Zr2TiSiO8 [Cmm2] was studied in DFT (PBEsol), where its formation energy equals -3.15 eV/atom.

Within PET-OMat-S (machine-learned potential), ScGaAl2N4 [P3m1] is found to have an elastic constant C44 of 57.71 GPa.

Sn5GeSi4 [R3m] was studied in DFT (r2SCAN) (remark: doubtful: it includes the strain energy of another functional's geometry), where its formation energy equals 0.20 eV/atom.

Within DFT-LDA, TlGaSSe [P-6m2] is found to have a volume of 24.9 Å³/atom.

Within DFT-LDA, Ge7Sn [P3m1] (under biaxial strain of +1% in the (0001) plane) is found to have a volume of 23.9 Å³/atom.

Ag2Te [Cmce] was studied in DFT (r2SCAN), where its lattice constant a equals 5.054 Å, its lattice constant b equals 7.489 Å, its lattice constant c equals 7.569 Å, its density equals 7.959 g/cm³ and its mean distance to the nearest neighbour equals 2.889 Å. In experiments on Ag2Te (hessite, P21/c), the density is 8.5 g/cm³.

BST50 (BaSrTi2O6) [R3m] ((0001) in-plane biaxial strain of -2.4%, no out-of-plane cell relaxation) was studied in rigid-ion Morse (force field) (remark: doubtful), where its energy relative to the unstrained cell equals 19.99 meV/atom and its mean in-plane stress, positive in tension equals -11.36 GPa.

MnFe3 [P2/m] was studied in DFT (PBEsol), where its magnetic moment equals 1.84 μB/atom.

zinc germanium nitride (ZnGeN2) [R3m] (under an applied pressure of 2.5 GPa) was studied in DFT (PBEsol), where its lattice constant a equals 3.167 Å, its lattice constant c equals 15.68 Å, its density equals 6.071 g/cm³, its mean distance to the nearest neighbour equals 1.865 Å, its longest distance from N to its first shell of neighbours equals 2.064 Å and its change in volume equals -1.469 %.

Y2Re4SiGeC2 [Amm2] (under biaxial strain of -1.6% in the (001) plane) was studied in CHGNet 0.3.0 (machine-learned potential), where its volume equals 15.9 Å³/atom.

BiRuAl2Se6 [R3] (under an applied pressure of 5 GPa) was studied in DFT (PBEsol), where its volume equals 20.8 Å³/atom.

Within DFT (PBEsol), zincblende indium phosphide [F-43m] (under uniaxial strain of -2.25% in the [110] direction) is found to have a density of 4.815 g/cm³, a mean distance to the nearest neighbour of 2.532 Å, a shortest distance from P to its first shell of neighbours of 2.532 Å, a longest distance from P to its first shell of neighbours of 2.543 Å and a mean transverse strain of 0.628 %. When unstrained InP (F-43m) is measured, the density is 4.81 g/cm³.

TiAl3O6 [R3] was studied in MACE-MPA-0 (machine-learned potential), where its bulk modulus equals 215 GPa.

NaCuH2S2 [Pccm] (-0.5% biaxial strain in the (010) plane) was studied in HSE03, where its theoretical smallest direct gap equals 2.782 eV.

Within MACE-MPA-0 (machine-learned potential), Sr2ZrNbO6 [Pmm2] is found to have a formation energy of -3.12 eV/atom.

Zn2TeSe [P3m1] was studied in MACE-MPA-0 (machine-learned potential), where its formation energy equals -0.59 eV/atom.